Calculated properties

formula  symmetry  system  method  remark  specific surface energy [J m-2]
rhombohedral SnNaBr₃(112̄6) surface  R3c, rhombohedral  -  r2SCAN+rVV10  -  0.2
cubic FeRbCs₂F₆(111) surface  Fm3̄m, cubic  -  r2SCAN+U  -  0.3
TlSiTe3  R-3  (0001) surface  r2SCAN meta-GGA  -  0.0
cubic YHF₂(331) surface  Fm3̄m, cubic  -  r2SCAN meta-GGA  -  0.2
rhombohedral CsRuC₃N₃(112̄3) surface  R3m, rhombohedral  -  r2SCAN+rVV10  may be polar  1.0
monoclinic NiHf₃Ge₃(001) surface  C2/m, monoclinic  no spin  r2SCAN meta-GGA  -  1.5
half-Heusler AgMgSb(110) surface  -  -  r2SCAN meta-GGA  -  0.5
monoclinic ReZr₈(111̄) surface  C2/m, monoclinic  -  r2SCAN meta-GGA  -  1.7
defect chalcopyrite Ga₂ZnSe₄(101) surface  -  another cut  r2SCAN+rVV10  -  0.7
Mg4InAsSe4  R3m  (01-12) surface  r2SCAN meta-GGA  may be polar  0.7
CdIn  P63/mmc  (10-10) surface  r2SCAN+rVV10  -  0.6
monoclinic RbSbS₂(110) surface  C2/c, monoclinic  -  r2SCAN+rVV10  -  0.2
HgZn7Te8  F-43m  (100) surface  r2SCAN meta-GGA  -  0.4
orthorhombic AlCdAuLi₃As₃(110) surface  C222₁, orthorhombic  -  r2SCAN meta-GGA  -  0.6
cubic CdLu₂O₄(100) surface  Fd3̄m, cubic  -  r2SCAN meta-GGA  may be polar  1.5
rhombohedral TiIn₂CdO₆(101̄7) surface  R3, rhombohedral  -  r2SCAN meta-GGA  may be polar  1.3
AuHgCd2  I4/mmm  (211) surface  r2SCAN meta-GGA  -  0.5
monoclinic InTbF₄(111̄) surface  Cm, monoclinic  -  r2SCAN meta-GGA  -  0.3
AgI  F-43m  (331) surface  r2SCAN+rVV10  -  0.2
rhombohedral V₂Be₃O₈(0001) surface  R3, rhombohedral  -  r2SCAN meta-GGA  may be polar  0.9
cubic CoSbSe(201) surface  P2₁3, cubic  no spin  r2SCAN meta-GGA  -  1.0
tetragonal PtNi₄(121) surface  I4/m, tetragonal  -  r2SCAN meta-GGA  -  1.9
tetragonal Nb₄Ga₄Sr₇BaO₂₄(120) surface  P4̄, tetragonal  -  r2SCAN meta-GGA  -  1.2
orthorhombic MoTiKCsN₄(100) surface  Pca2₁, orthorhombic  -  r2SCAN meta-GGA  -  1.1
tetragonal Ga₂AgLiSe₄(100) surface  I4̄, tetragonal  -  r2SCAN meta-GGA  -  0.5
monoclinic ordered Cs₂Te₁.₅S₁.₅(010) surface  P2₁, monoclinic  -  r2SCAN+rVV10  may be polar  0.3
rhombohedral AlOF(112̄0) surface  R3m, rhombohedral  -  r2SCAN+rVV10  -  0.6
cubic TaInO₃(331) surface  Fd3̄m, cubic  -  r2SCAN meta-GGA  -  1.0
orthorhombic SnTi₂O₅(110) surface  Cmcm, orthorhombic  -  r2SCAN meta-GGA  -  0.2
monoclinic ordered Cd₀.₅Zn₀.₅P₂(111) surface  Pc, monoclinic  -  r2SCAN meta-GGA  may be polar  0.7
tetragonal CdSiAs₂(103) surface  P4̄2c, tetragonal  -  r2SCAN+rVV10  perhaps lowered by a distortion  0.7
monoclinic ordered Sn₀.₅Ge₀.₅S(001) surface  P2₁, monoclinic  -  r2SCAN+rVV10  -  0.4